{"formula": "gaseous Ru(allyl)(CO)", "case": "name: (allyl)(carbonyl)ruthenium", "xc": "ωB97M-V//ωB97X-D3(BJ)", "remark": "not checked against measurements; unsure, as CCSD(T) disagrees; a ground state's spin is unsure", "adiabatic electron affinity (AEA) [eV]": 0.83}
{"formula": "gaseous Ni(CO)4", "case": "name: tetracarbonylnickel", "xc": "B2GP-PLYP-D3(BJ)//ωB97X-D3(BJ)", "remark": "not checked against measurements; spin-contaminated; the ion is at best metastable", "adiabatic electron affinity (AEA) [eV]": -0.46, "vertical detachment energy (VDE) of the anion [eV]": 0.60}
{"formula": "gaseous SiMeEt", "case": "name: ethyl(methyl)silicon", "xc": "CCSD(T)//ωB97X-D3(BJ)", "adiabatic electron affinity (AEA) [eV]": 0.50}
{"formula": "gaseous ZnMe(NHtBu)", "case": "name: (tert-butylamido)(methyl)zinc", "xc": "r2SCAN-D4//ωB97X-D3(BJ)", "remark": "not checked against measurements; the ion is at best metastable", "adiabatic electron affinity (AEA) [eV]": -0.25, "vertical detachment energy (VDE) of the anion [eV]": 0.44}
{"formula": "gaseous SiMe2(nBu)", "case": "name: butyldimethylsilicon", "xc": "B2GP-PLYP-D3(BJ)//ωB97X-D3(BJ)", "adiabatic electron affinity (AEA) [eV]": 0.85}
{"formula": "gaseous AlEt2Cl", "case": "name: chlorodiethylaluminium", "xc": "PBE0-D3(BJ)//ωB97X-D3(BJ)", "remark": "not checked against measurements", "adiabatic electron affinity (AEA) [eV]": 0.49, "vertical detachment energy (VDE) of the anion [eV]": 1.38}
{"formula": "gaseous InCl(NiPr2)", "case": "name: chloro(diisopropylamido)indium", "xc": "ωB97M-V//ωB97X-D3(BJ)", "remark": "not checked against measurements", "adiabatic electron affinity (AEA) [eV]": 2.55}
{"formula": "gaseous SiH(NH2)", "case": "name: amidohydridosilicon", "xc": "ωB97M-V//ωB97X-D3(BJ)", "remark": "not checked against measurements; more diffuse functions might bind the anion more; the ion is at best metastable", "adiabatic electron affinity (AEA) [eV]": -0.16, "vertical detachment energy (VDE) of the anion [eV]": 0.06}
{"formula": "gaseous C6H5FN (SMILES [NH]c1ccc(F)cc1)", "xc": "ωB97M-V//ωB97X-D3(BJ)", "remark": "not checked against measurements", "adiabatic electron affinity (AEA) [eV]": 1.57}
{"formula": "gaseous AlH2(iPr)", "case": "name: dihydrido(isopropyl)aluminium", "xc": "ωB97M-V//ωB97X-D3(BJ)", "remark": "not checked against measurements", "adiabatic electron affinity (AEA) [eV]": 0.19, "vertical detachment energy (VDE) of the anion [eV]": 0.83}
{"formula": "gaseous Ta(NtBu)(NH2)3", "case": "name: triamido(tert-butylimido)tantalum", "xc": "B2GP-PLYP-D3(BJ)//ωB97X-D3(BJ)", "remark": "not checked against measurements; the ion is at best metastable", "adiabatic electron affinity (AEA) [eV]": -0.48, "vertical detachment energy (VDE) of the anion [eV]": 0.49}
{"formula": "gaseous SiH2(dmae)", "case": "name: (2-dimethylaminoethoxo)dihydridosilicon", "xc": "ωB97M-V//ωB97X-D3(BJ)", "remark": "not checked against measurements", "adiabatic electron affinity (AEA) [eV]": 1.24}
{"formula": "gaseous ZrCpMe2", "case": "name: (cyclopentadienyl)dimethylzirconium", "xc": "PBE0-D3(BJ)//ωB97X-D3(BJ)", "remark": "not checked against measurements; a ground state's spin is unsure", "adiabatic electron affinity (AEA) [eV]": 0.23, "vertical detachment energy (VDE) of the anion [eV]": 0.31}
{"formula": "gaseous OSiMe3", "case": "name: trimethylsiloxyl radical", "xc": "CCSD(T)//ωB97X-D3(BJ)", "adiabatic electron affinity (AEA) [eV]": 3.05}
{"formula": "gaseous GaCl2(CO)", "case": "name: carbonyldichlorogallium", "xc": "ωB97M-V//ωB97X-D3(BJ)", "remark": "not checked against measurements", "adiabatic electron affinity EA_ad (anion fragments into a weakly bound complex) [eV]": 3.08}
{"formula": "gaseous AlMe2Et", "case": "name: ethyldimethylaluminium", "xc": "B2GP-PLYP-D3(BJ)//ωB97X-D3(BJ)", "remark": "not checked against measurements; the ion is at best metastable", "adiabatic electron affinity (AEA) [eV]": -0.09, "vertical detachment energy (VDE) of the anion [eV]": 0.63}